Calculated properties

An O atom (neighbours Ga at 1.91 Å (which has 4 O), Zn at 2.03 Å (4 O), Zn at 2.10 Å (4 O), Zn at 2.11 Å (4 O); 4.36 Å from the defect) at an O vacancy holding one H (charge 0; as H on metal; the missing O was bonded to 1 In and 2 Zn; nearest metals Zn at 1.6 Å, In at 2.1 Å, In at 2.5 Å, Ga at 3.0 Å and Zn at 3.0 Å) in amorphous In-Ga-Zn-O (In:Ga:Zn = 1:1:4) was studied in HSE06 on r2SCAN geometries (remark: a learned potential made the glass; this form is never the stable one in HSE06), where its integrated s spin density within the atom's PAW sphere equals 0.005 electrons and its l = 1 projected spin population in the atom's PAW augmentation sphere equals 0.036 electrons.
An In atom (neighbours O at 2.02, 2.11, 2.19 and 2.22 Å; H at 1.86 Å; nearest metal Zn at 2.85 Å; 1.86 Å from the defect) at an O vacancy holding one H (charge 0; as H on metal; the missing O was bonded to 1 In, 1 Ga and 1 Zn; nearest metals Ga at 2.1 Å, Zn at 2.2 Å, In at 2.2 Å, Zn at 3.3 Å and Zn at 3.5 Å) in amorphous In-Ga-Zn-O (In:Ga:Zn = 1:3:6) was studied in r2SCAN meta-GGA (remark: a learned potential made the glass; it may ionize in a larger cell; this form is never the stable one in HSE06), where its integrated s spin density within the atom's PAW sphere equals 0.006 electrons, its l = 1 projected spin population in the atom's PAW augmentation sphere equals 0.006 electrons and its d contribution to the atomic spin moment inside the PAW sphere equals 0.002 electrons.
An H atom (neighbours Zn at 1.75 Å (which has 3 O), In at 2.20 Å (4 O); nearest O at 2.38 and 2.74 Å) at interstitial H (charge 0; as H on metal; nearest metals Zn at 1.8 Å, In at 2.2 Å, In at 2.8 Å, In at 3.0 Å and Zn at 3.1 Å) in a-In-Zn-O (cation ratio In:Zn = 5:1) was studied in HSE06 on r2SCAN geometries (remark: a learned potential made the glass; the structure isn't a minimum in HSE06; this form is never the stable one in HSE06), where its integrated s spin density within the atom's PAW sphere equals 0.212 electrons.
An O atom (neighbours Zn at 1.89 Å (which has 3 O), Zn at 1.93 Å (4 O), Zn at 2.06 Å (5 O), Zn at 2.14 Å (5 O); 2.22 Å from the defect) at an O vacancy with one H 3.5 Å away (charge 0; as H on metal; the missing O was bonded to 1 Ga and 3 Zn; the metals nearest to the vacant site are Zn at 1.6 Å, Zn at 2.0 Å, Zn at 2.0 Å, Zn at 2.2 Å and Zn at 3.2 Å) in amorphous In-Ga-Zn-O (In:Ga:Zn = 2:1:3) was studied in HSE06 on r2SCAN geometries (remark: a learned potential made the glass; this form is never the stable one in HSE06), where its integrated s spin density within the atom's PAW sphere equals 0.004 electrons and its l = 1 projected spin population in the atom's PAW augmentation sphere equals 0.045 electrons.
A Ga atom (neighbours O at 1.83, 1.83 and 1.87 Å; nearest metal Zn at 2.91 Å; 2.07 Å from the defect) at an O vacancy holding one H (charge 0; as H on metal; the missing O was bonded to 1 Ga and 3 Zn; nearest metals Zn at 1.7 Å, Zn at 1.9 Å, Ga at 2.1 Å, Zn at 2.2 Å and In at 3.4 Å) in a-InGaZnO4 was studied in HSE06 on r2SCAN geometries (remark: a learned potential made the glass; it may ionize in a larger cell; this form is never the stable one in HSE06), where its integrated s spin density within the atom's PAW sphere equals 0.028 electrons, its l = 1 projected spin population in the atom's PAW augmentation sphere equals 0.044 electrons and its d contribution to the atomic spin moment inside the PAW sphere equals 0.012 electrons.
An O atom (neighbours Ga at 1.85 Å (which has 3 O), Ga at 1.92 Å (5 O), In at 2.30 Å (5 O); 2.5 Å from the defect) at an O vacancy with one H 2.3 Å away (charge 0; as H on metal; the missing O was bonded to 2 In and 1 Ga; the metals nearest to the vacant site are Ga at 1.7 Å, In at 1.8 Å, In at 2.5 Å, Ga at 2.9 Å and Zn at 3.1 Å) in amorphous In-Ga-Zn oxide (In:Ga:Zn = 2:3:1) was studied in LAK on r2SCAN geometries (remark: a learned potential made the glass; this form is never the stable one in HSE06), where its integrated s spin density within the atom's PAW sphere equals 0.005 electrons and its l = 1 projected spin population in the atom's PAW augmentation sphere equals 0.035 electrons.
An O atom (neighbours Ga at 1.86 Å (which has 4 O), Ga at 1.98 Å (4 O), In at 2.14 Å (6 O); 3.08 Å from the defect) at an O vacancy holding one H (charge 0; as H on metal; the missing O was bonded to 1 In and 2 Ga; nearest metals Ga at 1.7 Å, Ga at 1.9 Å, Ga at 3.0 Å, Ga at 3.2 Å and In at 3.3 Å) in a-In-Ga-O (cation ratio In:Ga = 1:2) was studied in r2SCAN meta-GGA (remark: a learned potential made the glass; it may ionize in a larger cell; this form is never the stable one in HSE06), where its integrated s spin density within the atom's PAW sphere equals 0.010 electrons and its l = 1 projected spin population in the atom's PAW augmentation sphere equals 0.070 electrons.
An In atom (neighbours O at 2.12, 2.13, 2.18, 2.19, 2.25 and 2.43 Å; nearest metal Ga at 3.33 Å; 4.85 Å from the defect) at an O vacancy holding one H (charge 0; as H on metal; the missing O was bonded to 3 Ga and 1 Zn; nearest metals Ga at 1.7 Å, Ga at 1.9 Å, Ga at 2.5 Å, Zn at 2.7 Å and Ga at 3.6 Å) in amorphous In-Ga-Zn-O (In:Ga:Zn = 1:4:1) was studied in HSE06 on r2SCAN geometries (remark: a learned potential made the glass; it may ionize in a larger cell; this form is never the stable one in HSE06), where its integrated s spin density within the atom's PAW sphere equals 0.008 electrons, its l = 1 projected spin population in the atom's PAW augmentation sphere equals 0.003 electrons and its d contribution to the atomic spin moment inside the PAW sphere equals 0.001 electrons.